Calculated properties

formula & case & functional & remark & initial-state oxygen 1s core-electron binding energy minus its mean value in the film without defects [eV] & initial-state O 1s core-level binding energy shift relative to the same atom in the defect-free structure [eV] \\
\hline
a-InGaZnO (In:Ga:Zn = 2:1:1) & O atom (bonded to 3 In and 1 Zn; 2.80 Å from the defect) at an O vacancy with one H 2.6 Å away (charge -1; as H on metal; the missing O was bonded to 3 In; the metals nearest to the vacant site are In at 1.7 Å, In at 1.8 Å, In at 2.3 Å, In at 3.1 Å and Ga at 3.4 Å) & DFT-r2SCAN & not checked against measurements; a learned potential made the glass; it may ionize in a larger cell; metals trap two of the electrons, and in HSE06 such forms are almost never as stable as charge +1; without the cell's charged background, about 0.2 eV higher per unit of positive charge; with the core hole its sign may differ & -0.62 & -0.45 \\
amorphous Ga-Zn-O with Ga:Zn = 1:5 & O atom (bonded to 1 Ga and 3 Zn; 2.83 Å from the defect) at an O vacancy holding two H (charge 0; as two H on metals; the missing O was bonded to 1 Ga and 3 Zn; nearest metals Ga at 1.6 Å, Zn at 2.1 Å, Zn at 2.2 Å, Zn at 3.0 Å and Zn at 3.5 Å) & DFT-r2SCAN & not checked against measurements; a learned potential made the glass; includes a lasting rearrangement of the glass; with the core hole its sign may differ & 0.03 & 0.14 \\
amorphous In-Zn oxide (In:Zn = 2:1) & O atom (bonded to 3 In and 1 Zn; 3.99 Å from the defect) at interstitial H (charge -1; as a hydroxyl; nearest metals Zn at 2.4 Å, In at 2.8 Å, In at 2.9 Å, In at 3.0 Å and In at 3.1 Å) & DFT-r2SCAN & not checked against measurements; a learned potential made the glass; metals trap two of the electrons, and in HSE06 such forms are almost never as stable as charge +1; without the cell's charged background, about 0.2 eV higher per unit of positive charge; with the core hole its sign may differ & 0.48 & -0.28 \\
amorphous In-Zn-O with In:Zn = 1:3 & O atom (bonded to 2 In and 2 Zn; 2.56 Å from the defect) at an O vacancy holding one H (charge -1; as H on metal; the missing O was bonded to 1 In and 3 Zn; nearest metals In at 1.5 Å, Zn at 1.8 Å, Zn at 1.9 Å, Zn at 2.2 Å and In at 3.3 Å) & DFT-r2SCAN & not checked against measurements; a learned potential made the glass; it may ionize in a larger cell; metals trap two of the electrons, and in HSE06 such forms are almost never as stable as charge +1; without the cell's charged background, about 0.2 eV higher per unit of positive charge; with the core hole its sign may differ & 0.29 & -0.08 \\
a-InGaZnO (In:Ga:Zn = 5:1:6) & O atom (of a hydroxyl; neighbours In at 2.24 Å (which has 6 O), In at 2.25 Å (5 O), Zn at 2.27 Å (5 O); H at 0.970 Å; 0.97 Å from the defect) at interstitial H (charge +1; as a hydroxyl; nearest metals In at 2.6 Å, In at 2.6 Å, Zn at 2.7 Å, Zn at 2.7 Å and In at 3.0 Å) & DFT-r2SCAN & not checked against measurements; a learned potential made the glass; without the cell's charged background, about 0.2 eV higher per unit of positive charge; with the core hole its sign may differ & 0.59 & 0.93 \\
amorphous Ga-Zn-O with Ga:Zn = 5:1 & O atom (bonded to 2 Ga and 1 Zn; 3.98 Å from the defect) at interstitial H (charge -1; as H on metal; nearest metals Zn at 1.7 Å, Ga at 1.7 Å, Zn at 2.5 Å, Ga at 2.9 Å and Ga at 3.1 Å) & DFT-r2SCAN & not checked against measurements; a learned potential made the glass; usually not the lowest form at this charge; without the cell's charged background, about 0.2 eV higher per unit of positive charge; with the core hole its sign may differ & 0.08 & 0.04 \\
a-InGaZnO (In:Ga:Zn = 1:3:6) & O atom (neighbours Ga at 1.86 Å (which has 4 O), Ga at 1.88 Å (4 O), Zn at 2.02 Å (4 O), Zn at 2.18 Å (4 O); H at 2.25 Å; 2.25 Å from the defect) at interstitial H (charge -1; as H on metal; nearest metals Zn at 1.7 Å, Ga at 1.9 Å, Zn at 2.1 Å, Ga at 2.4 Å and Zn at 2.9 Å) & DFT-r2SCAN & not checked against measurements; a learned potential made the glass; usually not the lowest form at this charge; without the cell's charged background, about 0.2 eV higher per unit of positive charge; with the core hole its sign may differ & 0.63 & -0.52 \\
a-InGaZnO (In:Ga:Zn = 1:3:2) & O atom (bonded to 1 In and 2 Zn; 3.91 Å from the defect) at an O vacancy with one H 3.6 Å away (charge -1; as H on metal; the missing O was bonded to 1 Ga and 3 Zn; the metals nearest to the vacant site are Zn at 1.2 Å, Ga at 1.6 Å, Zn at 2.4 Å, Ga at 3.0 Å and Ga at 3.5 Å) & DFT-r2SCAN & not checked against measurements; a learned potential made the glass; metals trap two of the electrons, and in HSE06 such forms are almost never as stable as charge +1; without the cell's charged background, about 0.2 eV higher per unit of positive charge; with the core hole its sign may differ & -0.24 & 0.15 \\